Simulation summary

## W3Ti2NbN6 (P3m1), under 2.5 GPa pressure
DFT (PBEsol) results
density of states within about 0.4 eV of the Fermi level: 0.396 states/eV per atom

## GeSb2Se2Te2 (R-3m), biaxial ε∥ = +3%, (0001) plane
PET-OMat-S (machine-learned potential) results
energy relative to the unstrained cell: 9.813 meV/atom
mean in-plane stress, positive in tension: 1.712 GPa

## Pb3ZrTi2O9 (Pmm2), +2% biaxial strain in the (001) plane
DFT (PBEsol) results
volume: 13.4 Å³/atom

## PtIr5W6 (Pmm2), under 5 GPa pressure
r2SCAN meta-GGA results
density of states within about 0.4 eV of the Fermi level: 0.534 states/eV per atom

## ordered Ge0.25Si0.75O2 (C2/m)
r2SCAN meta-GGA results
mean electron mass: 0.47 m_e

## PbSiAs2 (P3m1)
PBE+D3(BJ) results
density: 5.649 g/cm³
mean distance to the nearest neighbour: 2.463 Å
lattice constant a: 3.883 Å
lattice constant c: 8.670 Å
mean distance from the As site to its first shell of neighbours: 2.431 Å

## Co3Fe (Pm-3m), on the lattice of Pt3Fe
DFT (PBEsol) results
lowest optical phonon at the zone centre (negative if imaginary): 75.72 cm⁻¹

## M'-LuTaO4 (P2/c), +3% biaxial strain in the (001) plane, other dimensions held
DFT (PBEsol) results
theoretical smallest direct gap: 4.255 eV

## ceria (CeO2) (Fm-3m), +4.5% uniaxial strain along [111]
r2SCAN meta-GGA results
energy relative to the unstrained cell: 11.14 meV/atom
uniaxial stress, positive in tension: 5.967 GPa

## gamma′-Co3Ti
PET-OMat-S (machine-learned potential) results
shear modulus (Hill average): 79.33 GPa
Young's modulus (Hill average): 207.1 GPa
elastic constant C11: 226.0 GPa
elastic constant C12: 152.6 GPa
elastic constant C44: 132.0 GPa
Poisson's ratio (Hill average): 0.305

## ordered ZrS1.25Se0.75, 2D form, strained +1.6% along both in-plane axes
RPBE results
hole mass (harmonic mean over directions): 0.204 m_e

## AlSc2N3 (I4/mmm), +1% strain applied along the [110] axis
SevenNet-0+D3(BJ) (machine-learned potential) results
lowest optical phonon at the zone centre (negative if imaginary): -132.5 cm⁻¹